## triclinic NbTeSI2 (P-1, no. 2), H(i)
the study of a defect (r2SCAN+rVV10, against HSE06's band edges) results
defect formation energy E_f (E_F at midgap, most favorable chemical potentials): 1.70 eV
formation energy of H_i⁺ at the VBM: 1.26 eV

## monoclinic Al25Ag5Se2S38 (C2, no. 5), H(i)
the study of a defect (r2SCAN, against HSE06's band edges) results
defect formation energy E_f (E_F at midgap, most favorable chemical potentials): 1.88 eV

## monoclinic SrSi3O7 (P21, no. 4), H(i)
the study of a defect (r2SCAN, against HSE06's band edges) results
defect formation energy E_f (E_F at midgap, most favorable chemical potentials): 0.57 eV

## Y3AlO6 (Cmc21), interstitial Cu
the study of a defect (r2SCAN, against HSE06's band edges) results
defect formation energy E_f (E_F at midgap, most favorable chemical potentials): 3.16 eV
mid-gap formation enthalpy ΔH_f of the Cu interstitial (Δμ_Cu = 0 relative to the element): 3.16 eV

## tetragonal ordered Mg0.5Hg0.5Te (I-42d, no. 122), H(i)
the study of a defect (r2SCAN+rVV10, against HSE06's band edges) results
defect formation energy E_f (E_F at midgap, most favorable chemical potentials): 1.64 eV

## CuMg2InTe4 (I-42m), interstitial H
the study of a defect (r2SCAN, against HSE06's band edges) results
defect formation energy E_f (E_F at midgap, most favorable chemical potentials): 1.73 eV

## K8Ag8Mg8HfSn7O32 (P1), Pd on Ag's site
the study of a defect (r2SCAN+rVV10, against HSE06's band edges) results
defect formation energy E_f (E_F at midgap, most favorable chemical potentials): 1.95 eV

## tetragonal B4As3P (I-42m, no. 121), H(i)
the study of a defect (r2SCAN, against HSE06's band edges) results
defect formation energy E_f (E_F at midgap, most favorable chemical potentials): 3.16 eV

## monoclinic PbLi2O2 (C2/c, no. 15), F(O)
the study of a defect (r2SCAN, against HSE06's band edges, with one trapped carrier's self-interaction removed) results
defect formation energy E_f (E_F at midgap, most favorable chemical potentials): 0.36 eV

## tetragonal PdCs2Si5S12 (I4/mcm, no. 140), P(S)
the study of a defect (r2SCAN, against HSE06's band edges) results
defect formation energy E_f (E_F at midgap, most favorable chemical potentials): 2.10 eV
photon energy at the acceptor emission maximum: 1.37 eV
classical energy barrier to non-radiative capture at the defect: 1.04 eV

## monoclinic dibarium trisilicate (P21, no. 4), N(O)
the study of a defect (r2SCAN, against HSE06's band edges) results
defect formation energy E_f (E_F at midgap, most favorable chemical potentials): 1.64 eV

## tetragonal CdBePo2 (I-42d, no. 122), H(i)
the study of a defect (r2SCAN+rVV10, against HSE06's band edges) results
defect formation energy E_f (E_F at midgap, most favorable chemical potentials): 1.84 eV

## rhombohedral TiRhLaPbO6 (R3, no. 146), Al(Ti)
the study of a defect (r2SCAN, against HSE06's band edges, with one trapped carrier's self-interaction removed) results
defect formation energy E_f (E_F at midgap, most favorable chemical potentials): 0.14 eV

## ZnBeS2 (Pna21), P on S's site
the study of a defect (r2SCAN+rVV10, against HSE06's band edges, with one trapped carrier's self-interaction removed) results
defect formation energy E_f (E_F at midgap, most favorable chemical potentials): 0.45 eV

## tetragonal Be3ZnSe4 (I-42m, no. 121), Li(Zn)
the study of a defect (r2SCAN+rVV10, against HSE06's band edges, with one trapped carrier's self-interaction removed) results
defect formation energy E_f (E_F at midgap, most favorable chemical potentials): -0.31 eV

## triclinic AlIn2Zn4Li3S10 (P1, no. 1), P(S)
the study of a defect (r2SCAN+rVV10, against HSE06's band edges, with one trapped carrier's self-interaction removed) results
defect formation energy E_f (E_F at midgap, most favorable chemical potentials): 0.46 eV

## orthorhombic TaRb3O4 (Pnma, no. 62), H(i)
the study of a defect (r2SCAN, against HSE06's band edges) results
defect formation energy E_f (E_F at midgap, most favorable chemical potentials): 0.30 eV

## Ca3SnSe4 (Cmmm), Na on Ca's site
the study of a defect (r2SCAN, against HSE06's band edges, with one trapped carrier's self-interaction removed) results
defect formation energy E_f (E_F at midgap, most favorable chemical potentials): -0.82 eV

## monoclinic Ga2Ag2Te3S (C2, no. 5), H(i)
the study of a defect (r2SCAN+rVV10, against HSE06's band edges) results
defect formation energy E_f (E_F at midgap, most favorable chemical potentials): 1.65 eV

## MgCdBe2S4 (P21), P on S's site
the study of a defect (r2SCAN, against HSE06's band edges, with one trapped carrier's self-interaction removed) results
defect formation energy E_f (E_F at midgap, most favorable chemical potentials): 0.88 eV

## As2S15 (C2/c), As on S's site
the study of a defect (r2SCAN+rVV10, against HSE06's band edges) results
defect formation energy E_f (E_F at midgap, most favorable chemical potentials): 1.18 eV

## ScWN3 (R3c), interstitial H
the study of a defect (r2SCAN, against HSE06's band edges) results
defect formation energy E_f (E_F at midgap, most favorable chemical potentials): 0.10 eV

## trigonal Mg9W12O2H2S24Cl16 (P3, no. 143), N(S)
the study of a defect (r2SCAN+rVV10, against HSE06's band edges) results
defect formation energy E_f (E_F at midgap, most favorable chemical potentials): 2.36 eV

## monoclinic ordered Ga0.5Al1.5O3 (Cm, no. 8), H(i)
the study of a defect (r2SCAN, against HSE06's band edges) results
defect formation energy E_f (E_F at midgap, most favorable chemical potentials): 1.01 eV